{"formula": "fluorinated monoclinic ZrO2(-111), with 18.0 F per nm²", "case": "reaction Zr* + 4 F* + 3 H2(g) → Zr vacancy + ZrH3F(g) + 3 HF(g) at a top Zr atom (originally bonded to 6 F; already out on the surface, 6.4 Å from its lattice site), in a rebuilt form of the surface, 1.33 nm² cell", "xc": "HSE06-D3(BJ)//r2SCAN+rVV10", "remark": "r2SCAN+rVV10 missed its lab check on which materials etch; the surface has many rebuilt forms, and lower ones may exist; the surface is metastable, as it has a lower form", "overall reaction energy per atom removed [eV]": 9.01}
{"formula": "alpha-gallium nitride", "case": "Ga-site Pd (PdGa), charge 0, spin 3/2, about C3v symmetry, nucleus: Ga with 4 N at 1.93 to 1.95 Å, 3.2 Å from the atom with the most spin, mean of 3 alike", "xc": "HSE06 hybrid DFT", "remark": "the isotropic part lacks core polarization", "isotropic ⁶⁹Ga hyperfine coupling a [MHz]": -7.86, "axial ⁶⁹Ga hyperfine coupling b (A∥ = a + 2b) [MHz]": 0.77}
{"formula": "ordered Mg0.25Zn0.75Se", "sg": "P-43m, #215", "case": "Mg-site As (AsMg), an ordered alloy", "xc": "r2SCAN with HSE06 band edges", "remark": "such peaks were too low in GaN", "emission peak if radiative (hole capture at charge 0) [eV]": 0.95}
{"formula": "P penetration TS at ZrSi2(021) (Si-terminated)", "case": "axes c < a < b, 1.6 P atoms/nm², between its most stable site on the surface and that up to 2.58 Å deep", "xc": "rev-vdW-DF2", "remark": "the saddle leads to a state with a displaced host atom", "height of P above the clean surface's top atoms [Å]": -2.56, "distance from P to the nearest Si [Å]": 2.22, "distance from P to the nearest Zr [Å]": 2.50, "Bader charge of P [e]": -1.42}
{"formula": "amorphous GeS2 network", "case": "reaction S-S + CH3OH → S-OCH3 + H-S of one molecule with one S-S bond, at one 2.05 Å bond picked as typical, with the attacked S bonded to 1 S and 1 Ge, and the leaving S to 1 S and 1 Ge at an angle of 93° to the bond", "xc": "PBE0-D3(BJ) on r2SCAN+rVV10 geometries", "remark": "a learned potential made the glass", "calculated gap of the cell at Γ (before the molecule comes) [eV]": 3.00, "calculated gap of the cell at Γ (with the molecule beside it, before it reacts) [eV]": 2.98, "calculated gap of the cell at Γ (in the product) [eV]": 3.12}
{"formula": "free-standing (001) slab of polar orthorhombic (Pca21) ZrO2 with 6 cation layers", "case": "polar axis c, 1×2 cell, with 2 × (OH⁻ added on the positive face and H⁺ added on the negative face), doped with 1 Ba for Zr and 1 O vacancy per 53 Å² cell, dopants in the outermost cation layer at the polarization's negative face", "xc": "LDA on r2SCAN+rVV10 geometries", "remark": "not checked against measurements; includes a lasting rearrangement of the host", "solution energy (taking up rock-salt BaO and giving off monoclinic ZrO2) [eV per Ba]": -2.153}
{"formula": "free-standing wurtzite (P6_3mc) ZnO(0001) slab with 6 cation layers", "case": "2×2 cell, with 4 × (F⁻ added on the positive face and H⁺ added on the negative face) per 36 Å² cell", "xc": "r2SCAN+rVV10", "remark": "not checked against measurements; the relaxation didn't fully converge; unsure, as the film's gap is nearly or fully closed in r2SCAN+rVV10; without spin, though a triplet is lower in r2SCAN+rVV10; some molecules are loosely bound and turn easily; sensitive to the arrangement of H", "vacuum level at the polarization's positive face minus that at its negative face [eV]": 4.64}
{"formula": "hexagonal La2O3", "sg": "P-3m1", "case": "C on La's site, net spin 1 μB at charge -4 and 0 μB at charge -5", "xc": "r2SCAN meta-GGA", "remark": "the same atoms are lower as another defect; an unsure charge correction; the host also self-traps holes; such energies were too low in their lab check", "vertical emission energy if radiative (hole capture at charge -5) [eV]": 2.70}